Calculated properties

* wurtzite LiBr [P6_3mc]: DFT (r2SCAN) high-frequency dielectric constant 2.65, wavenumber of the lowest optical phonon at the Γ point 46 cm⁻¹, maximum zone-center phonon frequency with LO-TO splitting 381 cm⁻¹, average frequency ω_avg of the polar lattice vibrations 285 cm⁻¹ [lab value: LiBr (Fm-3m): electronic permittivity 3.16 (square of refractive index)]
* TaO(AsO4) [C2]: DFT (r2SCAN) high-frequency dielectric constant 4.11, wavenumber of the lowest optical phonon at the Γ point 78 cm⁻¹, maximum zone-center phonon frequency with LO-TO splitting 1013 cm⁻¹, average frequency ω_avg of the polar lattice vibrations 226 cm⁻¹
* MnV5O12 [P1]: HSE06, on the structure from r2SCAN+U high-frequency dielectric constant 7.93
* BaSrZr2SeS5 [P2_1/m]: r2SCANh high-frequency dielectric constant 6.48, wavenumber of the lowest optical phonon at the Γ point 50 cm⁻¹, maximum zone-center phonon frequency with LO-TO splitting 376 cm⁻¹
* Gd3CuO6 [P-1]: HSE06, on the structure from r2SCAN+U high-frequency dielectric constant 4.74
* Y2W3O12 [C2/c]: r2SCAN0 high-frequency dielectric constant 2.94, wavenumber of the lowest optical phonon at the Γ point -25 cm⁻¹, maximum zone-center phonon frequency with LO-TO splitting 1046 cm⁻¹
* Sr3SiO [Pnma]: DFT (r2SCAN) high-frequency dielectric constant 11.06, wavenumber of the lowest optical phonon at the Γ point 35 cm⁻¹, maximum zone-center phonon frequency with LO-TO splitting 367 cm⁻¹, average frequency ω_avg of the polar lattice vibrations 148 cm⁻¹
* CaTiO3 [Pbcm]: r2SCANh high-frequency dielectric constant 5.01, wavenumber of the lowest optical phonon at the Γ point 54 cm⁻¹, maximum zone-center phonon frequency with LO-TO splitting 845 cm⁻¹ [lab value: CaTiO3 (Pnma): electronic permittivity 6 (square of refractive index)]
* β-CrPO4 [Cmcm]: PBEsol+U high-frequency dielectric constant 4.11, minimum optical vibrational frequency 191 cm⁻¹, maximum zone-center phonon frequency with LO-TO splitting 1176 cm⁻¹, polar coupling factor 1/ε(∞) − 1/ε(0) 0.121
* Bi2MoO6 [Aea2]: hybrid DFT (HSE06) high-frequency dielectric constant 5.21, wavenumber of the lowest optical phonon at the Γ point 43 cm⁻¹, maximum zone-center phonon frequency with LO-TO splitting 983 cm⁻¹
* sanmartinite (ZnWO4): r2SCANh high-frequency dielectric constant 4.60, wavenumber of the lowest optical phonon at the Γ point 88 cm⁻¹, maximum zone-center phonon frequency with LO-TO splitting 923 cm⁻¹
* LiAl(CN2)2 [Pbcn]: B3LYP high-frequency dielectric constant 3.36, wavenumber of the lowest optical phonon at the Γ point 96 cm⁻¹, maximum zone-center phonon frequency with LO-TO splitting 2318 cm⁻¹
* Fe2TiO5 [Cc]: HSE06, on the structure from r2SCAN+U high-frequency dielectric constant 5.68
* K2Hf4Mo3Si3O24 [C2]: DFT (r2SCAN) high-frequency dielectric constant 3.10, minimum optical vibrational frequency -16 cm⁻¹, maximum zone-center phonon frequency with LO-TO splitting 1070 cm⁻¹, highest principal index of refraction 1.77, largest principal value of Z*(Hf) 6.19 e
* RbHfF5 [P-1]: PBE0 high-frequency dielectric constant 2.25, wavenumber of the lowest optical phonon at the Γ point 36 cm⁻¹, maximum zone-center phonon frequency with LO-TO splitting 591 cm⁻¹
* AlRe3O12 [R3]: r2SCANh high-frequency dielectric constant 2.55, wavenumber of the lowest optical phonon at the Γ point 42 cm⁻¹, maximum zone-center phonon frequency with LO-TO splitting 1075 cm⁻¹
* NaBaMgGaS4 [I-4]: DFT (r2SCAN) high-frequency dielectric constant 4.40, wavenumber of the lowest optical phonon at the Γ point 92 cm⁻¹, maximum zone-center phonon frequency with LO-TO splitting 411 cm⁻¹, average frequency ω_avg of the polar lattice vibrations 137 cm⁻¹
* RbPbF3 [R3c]: DFT (r2SCAN) high-frequency dielectric constant 2.64, wavenumber of the lowest optical phonon at the Γ point 74 cm⁻¹, maximum zone-center phonon frequency with LO-TO splitting 397 cm⁻¹